Computed values

- a-InGaZnO (In:Ga:Zn = 1:3:2), In atom (bonded to 5 O; 3.77 Å from the defect) at an O vacancy with one H 3.8 Å away (charge -1; as H on metal; the missing O was bonded to 3 Ga; the metals nearest to the vacant site are Ga at 1.4 Å, In at 2.1 Å, Zn at 2.4 Å, Ga at 3.3 Å and Ga at 3.4 Å): HSE06 on r2SCAN geometries (remark: such values missed their lab check, which had only other elements; a learned potential made the glass; metals trap two of the electrons, and in HSE06 such forms are almost never as stable as charge +1) indium-115 quadrupolar coupling C_Q -319 MHz